DFT results

crystal; system; functional; remark; result
amorphous sp²-BN; one H2 molecule, at one cell's bottleneck, in a ring of 8 B and 8 N atoms, centred 2.03 Å from the nearest atom of the undisturbed glass, closest contact H to B 2.16 Å, at the transition state; r²SCAN+rVV10; "the glass is a bond-switching model; for the intact gas, which may also react with the glass"; "q_Bader(molecule) 0.00 e; molecular bond length 0.742 Å; max. atomic displ. (host atoms) 0.23 Å; host strain energy 0.14 eV"
amorphous HfO2 with 6.7 OH/nm²; "reaction O-H* + MoCl5 → O-MoCl4* + HCl at a full inhibitor layer of 3-hexyne (bound by hexyne + H* → C6H11*; 2.5 per nm²), 1.19 nm² cell"; optB88-vdW//r²SCAN+rVV10; "not checked against measurements; one patch of a glass that a learned potential made"; net reaction energy with reactants and products at infinite separation -0.21 eV
HF* dissociation into F* and H* on O-covered Rh(111) (11.9 O atoms nm⁻²); 1.01 nm² cell; rev-vdW-DF2; this method missed its lab check on clean surfaces' barriers; "energy barrier for the surface reaction from the adsorbed initial state 1.11 eV; reverse barrier height, Eb,rev, from products at infinite separation on the surface 0.39 eV; transition-state energy referenced to the vapor-phase reactant 0.93 eV; ΔETS relative to the clean surface (gas-phase reference for both) 0.55 eV"
polar o-phase (Pca21) ZrO2 (101) film with 8 layers of metal ions and vacuum on both sides; polar axis c, with 3 H2O taken up on each face and 1 × (H⁺ taken off on the positive face and H⁺ added on the negative face) per 37 Å² cell; r²SCAN+rVV10; not checked against measurements; "surface excess stress parallel to the cell edge of length 5.06 Å (positive values indicate tension) 0.79 N/m; surface stress σs perpendicular to the 5.06 Å cell vector (negative if compressive) 1.07 N/m; surface shear stress magnitude along the 5.06 Å cell vector 0.70 N/m"
dissociation of gaseous Ni(CO)2(PH3) into Ni(CO)(PH3) and CO; -; B2GP-PLYP-D3(BJ)//ωB97X-D3(BJ); not checked against measurements; bond dissociation energy at 0 K 1.85 eV
a-InGaZnO4 obtained at a quenching rate of 3 K ps⁻¹; "Zn atom (bonded to 5 O; 3.75 Å from the defect) at an O vacancy holding one H (charge -1; as H on metal; the missing O was bonded to 2 In, 1 Ga and 1 Zn; nearest metals Zn at 1.7 Å, Ga at 1.7 Å, In at 2.0 Å, In at 2.3 Å and Zn at 3.2 Å)"; HSE06 on r²SCAN geometries; "such values missed their lab check; a learned potential made the glass; it may ionize in a larger cell; metals trap two of the electrons, and in HSE06 such forms are almost never as stable as charge +1; the sign means little, as η is near 1"; C_Q (e²qQ/h) of ⁶⁷Zn -13.4 MHz
P-4m2 Si3Ge with 2.5×10²⁰ Sn atoms/cm³ occupying 2.08% of the Ge positions; ordered alloy, periodic array of neutral dopants, at the undoped r2SCAN lattice, no spin-orbit coupling; r2SCAN; the same calculation in HSE06 missed its lab check; calculated shift in bandgap energy from the undoped to the doped crystal (host-like band edges) -0.011 eV
amorphous SiO2 with 4.1 OH per nm²; "reaction [C5H13O2Si]* + Ru(tmm)(CO)3 → [C5H13O2Si]Ru(tmm)(CO)2* + CO (Ru(tmm)(CO)3 = tricarbonyl(trimethylenemethane)ruthenium) at a full inhibitor layer of trimethoxy(propyl)silane (bound by Si(nPr)(OMe)3 + H* → SiC5H13O2* + CH4O; 2.8 per nm²), 1.45 nm² cell, gas at 10 Pa"; transition-state theory on r²SCAN+rVV10; "not checked against measurements; an unconfirmed saddle; one patch of a glass that a learned potential made; the slab has a lower form; with estimated vibrations"; "Ea(from adsorbed state, 250 °C) in the Arrhenius rate law 1.67 eV; lg(A/s⁻¹) for the forward reaction of the adsorbed reactant, T = 250 °C 11.9; log10 of the first-order rate constant for reaction of the adsorbed species, in s⁻¹, at 250 °C -4.2; log10 of the backward rate constant (s⁻¹) at 250 °C 9.2; decadic logarithm of the reaction probability per incident molecule at 250 °C -18.5"
4-layer stack of MoSi2N4 in AbBcBbA BcCaCcB CaAbAaC AbBcBbA stacking; sites lettered from the bottom, anions in capitals; HSE06 on r²SCAN+rVV10 geometries; not checked against measurements; "layer 1 contribution to the CBM (layers counted from the bottom) 0.00 %; layer 2 contribution to the CBM (layers counted from the bottom) 0.00 %; layer 3 contribution to the CBM (layers counted from the bottom) 0.00 %; layer 4 contribution to the CBM (layers counted from the bottom) 100 %"
*SiCl3OCH(CH2N(CH3)2)(CH3) dissociation to *dmap + *SiCl3 on the Ni termination of δ-Ni2Si(100) (unit cell with b < a < c); dmap: 1-dimethylamino-2-propoxide; harmonic transition-state theory on rev-vdW-DF2; "this method missed its lab check on barriers; it probably has a faster way to split; DFT didn't follow the whole path"; "log10 k_fwd (s⁻¹) at 200 °C 3.9; log10 k_fwd (s⁻¹) at 300 °C 5.3; log10 k_fwd (s⁻¹) at 400 °C 6.4; log10 of the reverse rate coefficient in s⁻¹ per surface site at 300 °C, for unit coverages of the reacting species -1.4; reactive sticking coefficient at 300 °C (log10) 0.0"
freestanding (100)-oriented monoclinic Hf0.5Zr0.5O2 (P21/c) thin film with a thickness of 6 cation layers; Hf and Zr in alternate planes, bare; one-shot HSE06 on r²SCAN+rVV10 orbitals and geometries; "this method missed its lab check; the k-mesh can miss a band edge"; mean bulk-based ionization potential (IP) of the top and bottom surfaces 8.56 eV
tBuNH2 adsorbed on bare W(110); coverage 0.88 per nm², intact; r²SCAN+rVV10 in VASP; this method missed its lab check; adsorption energy (negative if bound) -1.61 eV
outward diffusion of B at the Cu(111) surface; 2.0 B atoms/nm², from its most stable site up to 2.15 Å deep to that on the surface; RPBE on rescaled rev-vdW-DF2 geometries; not checked against measurements; overall barrier height excluding zero-point energy 0.91 eV
yttrium aluminum garnet (Al5O12Y3); N substitutional on O; G0W0@r²SCAN + r²SCAN relaxation energies; "a charge may not be stable; an unsure finite-size correction; the carriers may be the host's own; the host's gap may be too narrow; not converged with the cell's size; not checked against measurements"; (5+/4+) transition level above the valence band 0.33 eV
Ir(CH3CH(CH2)CH3)(CO)3* + H* → Ir(CO)3* + CH3CH(CH3)CH3* on the Al/Ir-terminated IrAl(110) surface; -; RPBE//rev-vdW-DF2; this method puts whole depositions too far uphill; ΔrE for separately adsorbed species -0.59 eV
In-Ga-Zn oxide (amorphous, 2:1:1 metal atomic ratio); "O atom (neighbours Zn at 1.82 Å (which has 3 O), In at 2.11 Å (6 O), In at 2.21 Å (5 O), In at 2.36 Å (5 O); 2.58 Å from the defect) at an O vacancy holding two H (charge 0; as two H on metals; the missing O was bonded to 3 In and 1 Zn; nearest metals In at 2.0 Å, In at 2.2 Å, In at 2.3 Å, Zn at 3.1 Å and Ga at 3.6 Å)"; HSE06 on r²SCAN geometries; "such values missed their lab check; a learned potential made the glass; the sign means little, as η is near 1"; "¹⁷O NMR quadrupolar coupling parameter C_Q 1.58 MHz; asymmetry ηQ of the quadrupole coupling tensor 0.74"